First-principles data

Within r²SCAN+rVV10, the (021) face of AsTeS3 [No. 14] (S-terminated, with S and As2S beneath) is found to have a tensile surface stress τ averaged over in-plane directions of 0.4 N/m.

Within r2SCAN meta-GGA, the (100) face of low-temperature Ni3Sn2 (Sn-terminated, with NiSn beneath) is found to have a tensile surface stress τ averaged over in-plane directions of 2.0 N/m.

The (001) face of Au2InSn [No. 59] (Sn-terminated, with 2 Au beneath) was studied in r2SCAN meta-GGA, where its tensile surface stress τ averaged over in-plane directions equals 0.5 N/m.

Within r2SCAN meta-GGA, the (10-14) surface of Y2AuAl6Si4 [R-3m] (ending in Si over YAl2) is found to have a tensile surface stress τ averaged over in-plane directions of 1.4 N/m.

The (101) face of Ba4SrCa4 [No. 139] (terminated by 2 Ca, with Ba beneath) was studied in r2SCAN meta-GGA, where its tensile surface stress τ averaged over in-plane directions equals 0.1 N/m.

The (111) face of antiperovskite Mn3NiN [No. 221] (terminated by half a plane of N, with Mn3Ni beneath) was studied in r2SCAN meta-GGA, where its tensile surface stress τ averaged over in-plane directions equals 1.0 N/m.

Within r2SCAN meta-GGA, the (001) face of Bi4Ta2O11 [No. 2] (terminated by half a plane of O, with O beneath) is found to have a tensile surface stress τ averaged over in-plane directions of 0.4 N/m.

The (10-11) surface of ZnRhF6 [R-3] (ending in half a plane of Zn over F) was studied in r2SCAN meta-GGA, where its tensile surface stress τ averaged over in-plane directions equals -0.9 N/m.

The (001) surface of Pd3Se [Cmcm] (ending in half a plane of Pd over Pd2Se) was studied in r2SCAN meta-GGA, where its tensile surface stress τ averaged over in-plane directions equals 1.4 N/m.

Within r²SCAN+rVV10, the (100) surface of Pr3RuI3 [P21/m] (ending in I over I and Pr) is found to have a tensile surface stress τ averaged over in-plane directions of 0.1 N/m.

The (111) surface of Y2GaTe [Cmcm] (ending in YGa over Y) was studied in r²SCAN+rVV10, where its tensile surface stress τ averaged over in-plane directions equals 1.1 N/m.

Within r2SCAN meta-GGA, the (110) surface of Sc2CuAu3 [P4mm] (ending in Sc2CuAu3 over Sc2CuAu3) is found to have a tensile surface stress τ averaged over in-plane directions of 1.8 N/m.